Formula	Symmetry	Theory	Shear modulus [GPa]	Young's modulus [GPa]
Ca2SiB2O7	P-421m	r²SCAN	94	235
SnIr$_2$Ba$_2$	C2/c, monoclinic	r²SCAN	28	74
NpNa$_2$O$_4$	Pbca, orthorhombic	r2SCAN+U	33	83
CdHgMg$_2$Se$_4$	P$\bar{4}$m2, tetragonal	r2SCAN+rVV10	15	41
VSc$_8$Gd$_7$O$_{16}$	R$\bar{3}$m, rhombohedral	r²SCAN	54	140
FeTiTaO6	P42nm	r²SCAN	104	271
Ru$_2$LaB$_2$	Fddd, orthorhombic	r²SCAN	59	159
Y2MgGe2	P4/mbm	PBEsol	61	145
Sc$_4$GeTe$_3$	Cmmm, orthorhombic	r2SCAN+rVV10	44	110
Ti4Nb3Al9	P4/mmm	r²SCAN	72	183
Co$_5$Fe$_3$	Cmmm, orthorhombic	r²SCAN	109	276
Zr$_2$HfGe$_2$	P4/mbm, tetragonal	r2SCAN+rVV10	91	224